DFT results

At the PBEsol level, the (110) surface plane of Ag<sub>3</sub>Br<sub>2</sub>I in I4/mmm (slab thickness = 11.6 Å) shows an ionization energy of 5.3 eV.
According to PBE+D3, a two-dimensional structure of MgSn<sub>2</sub>O<sub>3</sub> in C2/m (2 layers thick) has a calculated lowest direct band-gap energy E<sub>dir</sub> of 1.621 eV.
At the PBEsol level, the (110) surface plane of ordered Hf<sub>0.5</sub>Ti<sub>0.5</sub>Si in Pmc2<sub>1</sub> (slab thickness = 9.0 Å) shows an electronic DOS in a window of about ±0.2 eV centered on the Fermi energy of 0.739 states/eV per atom.
At the PBE level, the (11-20) surface of MgZn3S2Se2 in P3m1 (6.0 Å film) shows a surface energy per unit area of 0.4 J m-2.